Q: What does r2SCAN with HSE06 band edges give for largely disordered AuLu on amorphous Al2O3 with 2 O/nm² between them (remark: a learned potential made the glass; doubtful)?
A: The Schottky barrier height for holes is 5.014 eV.

Task: estimate the r2SCAN with hybrid band edges result for amorphous Ti0.9Be0.1O1.9 deposited on GaN (remark: a learned potential made the glass).
Answer: ΔEv (hole barrier) 0.962 eV

Task: estimate the r2SCAN with HSE06 band edges result for crystalline Nb3AlN4 deposited on amorphous Al2O3, interfacial oxygen 2 nm⁻² (remark: a learned potential made the glass; doubtful).
Answer: Schottky barrier height for holes 4.345 eV

Task: estimate the r2SCAN with HSE06 band edges result for crystalline Hf3Al deposited on amorphous ZrO2, interfacial oxygen 2 nm⁻² (remark: a learned potential made the glass; doubtful).
Answer: Schottky barrier height for holes 4.295 eV

Task: estimate the r2SCAN with HSE06 band edges result for Ti3Tc on amorphous ZrO2 (remark: a learned potential made the glass; doubtful).
Answer: Schottky barrier height for holes 4.075 eV

Q: What does r2SCAN with HSE06 band edges give for largely disordered Ni3Pb on amorphous ZrO2 with 7 O/nm² between them (remark: a learned potential made the glass; doubtful)?
A: The Schottky barrier height for holes is 2.855 eV.

Q: What does r2SCAN with hybrid band edges give for amorphous Zn0.8Al0.2O1.1 on GaN (remark: a learned potential made the glass)?
A: The ΔEv (hole barrier) is 0.732 eV.

Task: estimate the r2SCAN with HSE06 band edges result for crystalline NbVN2 deposited on amorphous HfO2 (remark: a learned potential made the glass; doubtful).
Answer: Schottky barrier height for holes 4.187 eV

Q: What does r2SCAN with HSE06 band edges give for HfW deposited on amorphous SiO2 (remark: a learned potential made the glass; doubtful)?
A: The Schottky barrier height for holes is 5.341 eV.

Task: estimate the r2SCAN with hybrid band edges result for amorphous P0.8Hf0.2O2.4 on GaN (remark: a learned potential made the glass).
Answer: ΔEv (hole barrier) 1.113 eV

Q: What does r2SCAN with HSE06 band edges give for largely disordered TiZr on amorphous HfO2 with 7 O/nm² between them (remark: a learned potential made the glass; doubtful)?
A: The Schottky barrier height for holes is 4.492 eV.

Task: estimate the r2SCAN with HSE06 band edges result for In on amorphous SiO2 (remark: a learned potential made the glass; doubtful).
Answer: Schottky barrier height for holes 5.394 eV